Computed values

crystal & space group & case & functional & remark & result \\
\hline
SiO2 on the polar faces of 4H-SiC (model 4) & - & C atom (bonded to 1 N at 1.56 Å and 3 Si at 1.93 to 1.95 Å; bonded to the added N; 1.3 Å into the 4H-SiC from the interface at the Si face (0001) of 4H-SiC) at a C dangling bond (backed by three C, a C on a Si site of the top layer) with N in place of the C (charge 0; 0.9 Å into the 4H-SiC from the interface at the Si face (0001) of 4H-SiC) in a stack & HSE06 ΔSCF & atoms' shifts narrowly missed their lab check; one small model of the interface & defect-induced shift in the C 1s binding energy of the same atom 0.65 eV \\
the aqueous cleavage of the Si-H bond of Si(OH)-H on an edge of a ten-atom cage cut from silicon and capped with H, as on a (100) face (a cluster model of silicon) by OH⁻ & - & 3 further explicit waters, etchant at 1 mol/L, associative path & ωB97M-V/C-PCM//B3LYP-D4 & this method missed its lab check & overall free-energy barrier ΔG‡ (25 °C, largest climb from the reactants or any earlier minimum) 59.5 kJ/mol; log10 of the Eyring rate constant per bond (s⁻¹) at 25 °C and 1 M etchant 2.4 \\
InGaZnO4 & P2/m & Zn on In's site, Ga and Zn ordered in rows, charge 0, spin 1/2, on the In site with 6 O at a mean 2.19 Å, about C2h symmetry, nucleus: Ga with 5 O at 1.87 to 2.17 Å, 3.89 Å from the atom with the most spin, mean of 2 alike & DD-PBE0 on HSE06 geometries & - & nuclear quadrupole coupling constant (NQCC) of gallium-69 8.38 MHz; ∫(ρ↑ − ρ↓) dV over the atom's Voronoi cell 0.000 electrons \\
amorphous Ga-Zn-O with Ga:Zn = 1:5 & - & O atom (of those within 4 Å) whose 1s level changes most at an O vacancy (charge +2) & LAK ΔSCF on r2SCAN geometries & not checked against measurements; a learned potential made the glass; without the cell's charged background, about 0.2 eV higher per unit of positive charge; some sites include a lasting rearrangement of the glass & average O 1s chemical shift from the mean oxygen binding energy in the defect-free film (8 sites) 0.46 eV; O 1s core-level binding energy shift relative to the O average in the defect-free film (minimum over 8 sites) -0.86 eV; highest O 1s core-level shift among 8 sites, relative to the mean O 1s binding energy of the defect-free film 1.29 eV \\